1. titanium mononitride (No. 225), open step edge running parallel to [11-2] on N-terminated (111) terraces, step of single-layer height, not reconstructed, (375) vicinal model, terrace width = 7.4 Å, energetically preferred edge termination (PBEsol, midpoint chemical potentials), lowest edge coordination number 3 at N, step excess ΔN_N = −1 per period with respect to bulk and terraces: GGA-PBEsol decrease in step formation energy per step period upon structural relaxation -2404 meV, additional missing neighbours per period along the step compared with the terraces (within 2.53 Å) 0.0, translational period parallel to the ledge 5.16 Å, height difference between adjacent terraces 2.43 Å
2. ruthenium metal (No. 194), step edge parallel to [-12-10] (vicinal tilt toward (0001)) between (10-11) terraces, (20-23) vicinal slab, no reconstruction, step height 1 layer, terrace width 10.8 Å, short first interlayer spacing on the terrace, lowest-energy step-edge termination (PBEsol), minimum coordination number 7 at Ru: GGA-PBEsol decrease in step formation energy per step period upon structural relaxation 90 meV, additional missing neighbours per period along the step compared with the terraces (within 3.15 Å) 1.38, translational period parallel to the ledge 2.69 Å, height difference between adjacent terraces 2.04 Å
3. NiAl (Pm-3m), step along [010] on the Al-ended (100) surface, unreconstructed, one layer high, from the vicinal (401) surface with terraces 11.4 Å wide, second lowest-energy edge termination in PBEsol at midway chemical potentials, whose least coordinated atom is Al with 6 neighbours, with 0.5 more Al atoms per period than the crystal and its terraces would have: GGA-PBEsol (remark: may include a rearrangement that the flat terrace's cell can't make) decrease in step formation energy per step period upon structural relaxation 180 meV